[r2SCAN on HSE06 geometries] monoclinic HfO2, Ru_Hf, charge 0, spin 1, about C1 symmetry, nucleus: Ru with 6 O at 1.92 to 2.19 Å, part of the defect and with the most spin: Voronoi spin population of the atom = 1.519 electrons
[PBEsol on HSE06 geometries] 4H-SiC in P63mc, As on Si's site next to interstitial O, 4H polytype, charge 0, spin 1/2, on the quasi-cubic site of Si, about C1 symmetry, nucleus: C with 4 Si at 1.86 to 1.88 Å, 1.86 Å from the atom with the most spin (remark: this charge is never the stable one; probably depends on the cell's size): Voronoi spin population of the atom = 0.024 electrons